Compound	Symmetry	Case	Theory	Remark	Result
dissociation SiH₂Cl₂* → SiH₂Cl* + Cl* on the mixed Ru/Si-terminated RuSi(110) surface (CsCl structure) precovered with 2.1 tmm per nm²	-	0.97 nm² cell, tmm: trimethylenemethane	harmonic transition-state theory on optB88-vdW//rev-vdW-DF2	the same calculation in rev-vdW-DF2 missed its lab check on clean surfaces' barriers; the surface itself rearranges; the layer rearranges into a higher form than its reference, and a lower one may exist; an adsorbed state may be short-lived; it may split as it lands; the barrier may be far too high, as the path may not begin at the reactant's lowest pose	log10 kf(200 °C) in s⁻¹ 7.1; log10 kf(300 °C) in s⁻¹ 8.0; log10 kf(400 °C) in s⁻¹ 8.7
amorphous Cr3Si	-	melt-quenched, begun with parallel moments, atoms at rest	PBEsol + Kubo-Greenwood	this method missed its lab check on glasses; from only one cell; a learned potential made the glass	ρ0↑ with ↑ parallel to the starting moments 290 micro-ohm cm; channel-resolved ρ0, spin antiparallel to the initial moments 280 micro-ohm cm
AlN:Pb (P63mc, [Pb] = 1.3×10²¹ cm⁻³, 2.78% of Al sites)	-	neutral dopants in a periodic supercell, undoped r2SCAN lattice parameters, without SOC	TASK on r2SCAN geometries	not checked against measurements; one dopant per cell can't show mixed charge states	ratio of free-carrier concentration in the host bands to dopant concentration 0.00
Pt on W's site in amorphous Ni55W45	-	mean over sites	r2SCAN	not checked against measurements; a learned potential made the glass; only 1 site gave a value; sites were chosen for an easy hop of the host's atom	defect-pair binding energy with a neighbouring V_W (positive: attractive, negative: repulsive) 0.21 eV; Em into a neighbouring V_W 0.50 eV
cubic ZrN (zirconium mononitride)	Fm3̄m	sheared along [11̄0] on the (110) plane with hydrostatic pressure held at 8 GPa, remaining stresses relaxed, stress and strain referenced to the hydrostatically compressed crystal	r2SCAN	-	Cauchy shear stress at 1.4% shear strain 3.38 GPa; Cauchy shear stress at 3.5% shear strain 8.47 GPa; Cauchy shear stress at 7% shear strain 16.8 GPa; Cauchy shear stress at 10.5% shear strain 23.9 GPa
interstitial W in a-SiCN:H with 39 at.% H	-	q = +3, midgap Fermi level, mean over the most stable site in each supercell	r2SCAN	not checked against measurements; the glass is a bond-switching model; the glass settled further in some cells	E_sol (ref. bulk W) 8.66 eV; insertion energy relative to an isolated W atom 0.73 eV
wurtzite gallium(III) nitride	P6₃mc	iron-for-gallium substitution adjacent to a beryllium interstitial defect, charge +1, spin 2, about Cs symmetry, nucleus: Ga with 4 N at 1.92 to 1.96 Å, 3.15 Å from the atom with the most spin, mean of 2 alike	DD-PBE0 on HSE06 geometries	-	⁶⁹Ga quadrupolar coupling constant CQ 7.03 MHz; spin-up minus spin-down electron count in the atom's Voronoi cell 0.009 electrons
Ga-Zn-O in the amorphous phase (Ga:Zn at. ratio 1:1)	-	O atom (bonded to 1 Ga and 3 Zn; 3.57 Å from the defect) at an O vacancy holding one H (charge -1; as H on metal; the missing O was bonded to 1 Ga and 3 Zn; nearest metals Zn at 1.7 Å, Zn at 1.9 Å, Ga at 2.2 Å, Zn at 2.6 Å and Ga at 3.2 Å)	HSE06 on r2SCAN geometries	such values missed their lab check; a learned potential made the glass; metals trap two of the electrons	¹⁷O C_Q 4.34 MHz
bixbyite indium sesquioxide	Ia3̄	fluorine interstitial defect, spin magnetic moments of 2 and 1 μB in charge states +1 and 0, respectively	HSE06 + one-dimensional multiphonon theory	the same atoms are lower as another defect; the host also self-traps holes; from an extrapolated curve; such values missed their lab check badly, and real capture can be far faster	σp (direct multiphonon, 300 K, q = 0) 5.2e-16 cm²; σp (direct multiphonon, 150 K, q = 0) 2.5e-16 cm²; σp (direct multiphonon, 450 K, q = 0) 7.4e-16 cm²; hole trapping coefficient at room temperature via direct multiphonon emission, trap charge state 0 prior to capture 2.7e-09 cm³/s; activation energy of the hole capture cross section near 300 K for charge state 0 0.03 eV
α-Ga₂O₃ (R-3c) with a 6.25% Al fraction on the Ga sublattice (2.6×10²¹ cm⁻³)	-	neutral dopants in a periodic supercell, undoped r2SCAN lattice parameters, without SOC	HSE06 on r2SCAN geometries	not checked against measurements	ratio of free-carrier concentration in the host bands to dopant concentration 0.00; calculated band gap Eg of the undoped host 4.616 eV; calculated HOMO–LUMO gap of the doped supercell over the sampled k-points 4.673 eV
amorphous GeS₂ network	-	one Cl2 molecule, bottleneck geometry for a single cell: centre to nearest atom of the empty glass 2.29 Å, shortest guest–glass separation Cl···S 2.82 Å	r2SCAN on r2SCAN+rVV10 geometries	not checked against measurements; a learned potential made the glass; for the intact gas, which may also react with the glass	activation energy for permeation, from the gas phase to the top of the easiest path through the glass 1.46 eV; percolation barrier for diffusion through the glass, measured from the deepest site 1.60 eV
In-Zn-O in the amorphous phase (In:Zn at. ratio 1:5)	-	O atom (bonded to 4 Zn; 1.71 Å from the defect) at interstitial H (charge -1; as a hydroxyl; nearest metals Zn at 2.4 Å, Zn at 2.4 Å, Zn at 2.4 Å, Zn at 2.6 Å and Zn at 2.7 Å)	r2SCAN	not checked against measurements; a learned potential made the glass; metals trap two of the electrons, and in HSE06 such forms are almost never as stable as charge +1; includes a lasting rearrangement of the glass; without the cell's charged background, about 0.2 eV higher per unit of positive charge; with the core hole its sign may differ	O 1s binding energy shift without final-state effects, relative to the O average in the defect-free film -0.01 eV; initial-state O 1s core-level shift (CLS) from the same atom's binding energy in the pristine structure 0.34 eV